DFT results

Within hybrid DFT (HSE06), an O vacancy with added F near the interface of amorphous HfO2 on amorphous In3GaZn2O8 (0.5 Å into the amorphous In3GaZn2O8 from interface 1) (remark: one site in one model; a lower structure may be missing; not checked against measurements) is found to have an energy of reaction for passivation, atoms referenced to F2 molecules, Fermi energy at midgap of a-In3GaZn2O8 (negative = exothermic) of -4.14 eV and a passivation reaction energy at the midgap Fermi level of amorphous In3GaZn2O8, HF consumed and 1/2 H2 formed (negative if exothermic) of -1.24 eV. oxygen vacancy with incorporated fluorine near the interface between amorphous Al2O3 and the amorphous InGaZnO4 beneath it (1.6 Å from interface 2 on the amorphous InGaZnO4 side) was studied in DFT (r2SCAN) (remark: one site in one model; includes a wider rearrangement of the stack; a lower structure may be missing; not checked against measurements), where its energy of reaction for passivation, atoms referenced to F2 molecules, Fermi energy at midgap of a-InGaZnO4 (negative = exothermic) equals -3.37 eV and its passivation reaction energy at the midgap Fermi level of amorphous InGaZnO4, HF consumed and 1/2 H2 formed (negative if exothermic) equals -0.55 eV. V_O+2F near the interface of a-SiO2 on a-InGaZnO4 (model 2) (0.4 Å from interface 1 on the amorphous SiO2 side) was studied in DFT (r2SCAN) (remark: one site in one model; includes a wider rearrangement of the stack; not checked against measurements), where its energy of reaction for passivation, atoms referenced to F2 molecules, Fermi energy at midgap of a-InGaZnO4 (negative = exothermic) equals -8.20 eV and its energy of the passivation reaction with 2 HF that releases H2 (negative = exothermic), EF at midgap of amorphous InGaZnO4 equals -2.56 eV. an O vacancy with added 2 F near the interface of amorphous HfO2 on amorphous In2O3 (2.0 Å into the amorphous HfO2 from interface 1) was studied in hybrid DFT (HSE06) (remark: one site in one model; a lower structure may be missing; not checked against measurements), where its energy of reaction for passivation, atoms referenced to F2 molecules, Fermi energy at midgap of a-In2O3 (negative = exothermic) equals -4.74 eV and its energy of the passivation reaction with 2 HF that releases H2 (negative = exothermic), EF at midgap of amorphous In2O3 equals 1.07 eV. Within DFT (r2SCAN), a C dangling bond (backed by three Si) with added F near the interface of nitrided SiO2 on the polar faces of 4H-SiC (1.0 Å into the 4H-SiC from interface 2, the C face, (000-1), of 4H-SiC against nitrided SiO2) (remark: one site in one model; the site was built around H, so may be tight; a lower structure may be missing; not checked against measurements) is found to have a ΔEr for passivation at EF = (Ec + Ev)/2 of 4H-SiC (atoms exchanged with F2 molecules, negative = exothermic) of -2.82 eV and a passivation reaction energy (negative if exothermic) from HF, releasing 1/2 H2 (Fermi level at mid-gap of 4H-SiC) of 0.00 eV. oxygen vacancy with incorporated fluorine near the interface between amorphous HfO2 and the amorphous InGa3Zn2O8 beneath it (2.5 Å from interface 1 on the amorphous InGa3Zn2O8 side) was studied in HISS (remark: one site in one model; includes a wider rearrangement of the stack; a lower structure may be missing; not checked against measurements), where its energy of reaction for passivation, atoms referenced to F2 molecules, Fermi energy at midgap of a-InGa3Zn2O8 (negative = exothermic) equals -3.10 eV and its passivation reaction energy at the midgap Fermi level of amorphous InGa3Zn2O8, HF consumed and 1/2 H2 formed (negative if exothermic) equals -0.06 eV. Within DFT (r2SCAN), an O vacancy with added 2 F near the interface of amorphous Al2O3 on amorphous InGaZn4O7 (0.2 Å into the amorphous Al2O3 from interface 1) (remark: one site in one model; a nearby site is lower; a lower state of another sort isn't counted; a lower structure may be missing; not checked against measurements) is found to have an energy of reaction for passivation, atoms referenced to F2 molecules, Fermi energy at midgap of a-InGaZn4O7 (negative = exothermic) of -6.28 eV and an energy of the passivation reaction with 2 HF that releases H2 (negative = exothermic), EF at midgap of amorphous InGaZn4O7 of -0.65 eV. Within DFT (r2SCAN), a regular silicon-silicon bond with extra fluorine close to the interface between SiO2 and Si(001) (model 3) (d_int = 1.6 Å (in Si, from interface #1)) (remark: one site in one model; the passivant doesn't stay bonded at the defect; the defect moves or rebonds away from this site; not checked against measurements) is found to have a reaction energy ΔE for passivation with a reservoir of F2 molecules (Fermi level in the middle of the silicon band gap, negative when exothermic) of -3.71 eV and an E(products) − E(reactants) for passivation by HF yielding 1/2 H2, with εF at silicon midgap of -0.90 eV.